According to r2SCAN, ZrBeSi [P63/mmc, no. 194] ((10-10) in-plane biaxial strain of +0.75%) has a lowest ω_opt(Γ) (< 0 if imaginary) of 176.9 cm-1.
According to r2SCAN, K4Cl3Br [R-3m] has a lowest ω_opt(Γ) (< 0 if imaginary) of 52.71 cm-1 and a mean clamped-ion dielectric constant of 2.303.
According to MACE-MPA-0+D3(BJ) (machine-learned potential), LaYS3 [P3m1, no. 156] has a lowest ω_opt(Γ) (< 0 if imaginary) of 74.22 cm-1.
According to PET-OMat-S (machine-learned potential), CdCo2O3 [I-4m2] (remark: not the ground state) has a lowest ω_opt(Γ) (< 0 if imaginary) of 79.04 cm-1.